Within DFT (PBEsol), In2Sc4O in I4/mmm is found to have a lowest zone-center optical phonon frequency (negative if imaginary) of 87.02 cm-1.

Ti2AgAs3 in P-4m2 was studied in DFT-LDA, where its electronic density of states near the Fermi level (within about 0.2 eV) equals 0.501 states/eV per atom.

Mg2CdZnS4 in P-4m2 was studied in HSE06 hybrid DFT (remark: doubtful: it includes the strain energy of another functional's geometry), where its formation energy per atom equals -1.2 eV atom⁻¹.

Within BLYP, In5PSb4 in R3m (+1.5% biaxial strain in the (0001) plane) is found to have an average volume per atom of 38 Å³/atom.